Al4W3 (I4/mmm, #139) by DFT-r2SCAN => real part of the dielectric constant at a wavelength of 633 nm 10, imaginary permittivity ε″ at 633 nm 13
Au4IrSc5 (P4/mmm, #123) by DFT-r2SCAN => CIE L* 66, CIELAB a* (+ red, − green) 13, b* value 12, chroma (C*_ab) 18
Al2Au6Ag (Amm2, #38) by DFT-r2SCAN => optical reflectivity R at 450 nm 65 %, optical reflectivity R at 550 nm 71 %, optical reflectivity R at 633 nm 74 %, optical reflectivity R at 650 nm 75 %
mackinawite (iron monosulfide) (P4/nmm, #129) by r²SCAN+rVV10 => 11 component of the elastic stiffness tensor in Voigt notation 87.3 GPa, 12 component of the elastic stiffness tensor in Voigt notation 42.4 GPa, 13 component of the elastic stiffness tensor in Voigt notation 16.0 GPa, 33 component of the elastic stiffness tensor in Voigt notation 29.2 GPa, 44 component of the elastic stiffness tensor in Voigt notation 14.0 GPa, 66 component of the elastic stiffness tensor in Voigt notation 58.6 GPa
InZn2Mg6 (Immm, #71) by DFT-r2SCAN => ρλ figure of merit along the worst transport axis 15.5 ×10⁻¹⁶ Ω m²
ZnPd6Ba2B (R-3m, #166) by DFT-r2SCAN => D(E_F) 0.31 per eV per atom
C7H4Cl4FGaO (P21/m, #11) by r²SCAN+rVV10 shifted to the HSE06 gap => refractive index along the b axis at 589 nm 1.59, index of refraction at 10° to the a-axis for a wavelength of 589 nm 1.83, refractive index n for 589 nm light polarised almost normal to the a–b plane 1.99
AuRhSr2N (P4/mmm, #123) by DFT-r2SCAN => formation enthalpy -0.75 eV atom⁻¹
Ag2Pt3Ba8 (C2/m, #12) by DFT-r2SCAN => Drude plasma frequency 1.72 eV, r.m.s. Fermi speed 3.04 ×10⁵ m/s, bulk resistivity × electron mean free path 53.8 ×10⁻¹⁶ Ω m², ω_p,min 1.59 eV, largest principal plasma frequency 1.81 eV, resistivity × MFP along the best axis 50.2 ×10⁻¹⁶ Ω m²
InAu4CuMg2 (R-3m, #166) by DFT-r2SCAN => CIE L* 90, CIELAB a* (+ red, − green) -3, b* value 1, chroma (C*_ab) 3
SrGa2Al6 (P4/mmm) by DFT-r2SCAN => average Bader volume per Sr atom 18.6 Å3, average Bader volume per Ga atom 27.4 Å3, average Bader volume per Al atom 15.9 Å3
AuPtLaSi2 (P4/nmm, #129) by DFT-r2SCAN => average Bader volume per La atom 20.5 Å3, average Bader volume per Pt atom 24.4 Å3, average Bader volume per Au atom 22.1 Å3, average Bader volume per Si atom 13.7 Å3
IrLaCaO6 (P-31c, #163) by DFT-r2SCAN => formation enthalpy -2.06 eV atom⁻¹
Cd4GeSe6 (Cc, #9) by r²SCAN+rVV10 shifted to the HSE06 gap => long-wavelength refractive index 2.60, optical dielectric constant 6.74, index of refraction n for 589 nm light 2.84, Δn(λ → ∞) 0.030, birefringence at 589 nm 0.046, direct optical absorption onset E_onset at 1 μm⁻¹ 1.85 eV
Ir3TiZr2 (Immm, #71) by DFT-r2SCAN => formation enthalpy -1.00 eV atom⁻¹
Pt14RhNi (Amm2, #38) by DFT-r2SCAN => shortest Ni–Pt distance 2.72 Å, smallest platinum–platinum separation d_min 2.73 Å, shortest Rh–Pt distance 2.74 Å